Q: What does r2SCAN+rVV10 give for RhSrAs (P2$_{1}$3)?
A: The net magnetic moment is 0.00 μB per atom.

Q: What does PBEsol give for SnTaRh$_{2}$ (I4/mmm)?
A: The net magnetic moment is 0.00 μB per atom.

Task: estimate the r²SCAN result for Zr2IrN2 (I4/mmm) (remark: the magnetic order is undecided).
Answer: net magnetic moment 0.04 μB per atom

Q: What does HSE06 give for Li8GeO6 (Cm)?
A: The net magnetic moment is 0.00 μB per atom.

Task: estimate the r²SCAN result for PtNi$_{2}$Si (I4/mcm).
Answer: net magnetic moment 0.00 μB per atom

Task: estimate the r2SCAN+rVV10 result for SnK$_{2}$Se$_{3}$ (Cmc2$_{1}$).
Answer: net magnetic moment 0.00 μB per atom

Task: estimate the r²SCAN result for cubic Laves phase Mg$_{2}$La.
Answer: net magnetic moment 0.00 μB per atom

Task: estimate the r2SCAN+rVV10 result for RbNbO2Cl2 (P21/m).
Answer: net magnetic moment 0.00 μB per atom

Q: What does r²SCAN give for RuMgSb (P4/nmm)?
A: The net magnetic moment is 0.00 μB per atom.

Q: What does r²SCAN give for Ga$_{6}$Yb (P4/nbm)?
A: The net magnetic moment is 0.00 μB per atom.

Task: estimate the r²SCAN result for Au$_{3}$Cs$_{8}$ (Pm$\bar{3}$m).
Answer: net magnetic moment 0.22 μB per atom

Task: estimate the r²SCAN result for LiRh2Si (Fm-3m).
Answer: net magnetic moment 0.00 μB per atom

Q: What does r²SCAN give for Zr5Te4 (I4/m)?
A: The net magnetic moment is 0.00 μB per atom.

Task: estimate the r2SCAN+rVV10 result for MnMgCl$_{6}$ (R3) (remark: the magnetic order is undecided).
Answer: net magnetic moment 0.38 μB per atom

Q: What does r²SCAN give for AlCu$_{2}$Mg (P3m1)?
A: The net magnetic moment is 0.00 μB per atom.

Task: estimate the PBEsol result for Al$_{2}$MgBaSi (I4mm).
Answer: net magnetic moment 0.00 μB per atom